PBEsol (partly with r²SCAN force constants) + T-matrix and Boltzmann transport gives the Si_{O} defect in β-Ga2O3 (space group C2/m, monoclinic) (3-coordinated O site (two tetrahedral Ga neighbors), q = 0, off-centre Si, 1e20 cm^-3, T = 300 K, relaxation-time approximation) (remark: the same calculation in r2SCAN missed its lab check) a frequency at which the cumulative κL reaches 50% of its total of 1.9 THz and a phonon mean free path at 50% cumulative thermal conductivity of 86 nm. HSE06 (partly with r²SCAN force constants) + T-matrix and Boltzmann transport predicts that the Br_{C} defect in 3C-SiC (space group F-43m, cubic) (defects of charge +1 at 1×10²⁰ cm⁻³, 300 K, single-mode relaxation time approximation, no scattering by free electrons or holes) (remark: the same calculation in r2SCAN missed its lab check on dopants that give free carriers; the defect's scattering is probably a little low; may not be converged in the phonon mesh; from a small supercell, whose images affect the defect strongly) has a frequency at which the cumulative κL reaches 50% of its total of 2.0 THz and a phonon mean free path at 50% cumulative thermal conductivity of 2500 nm.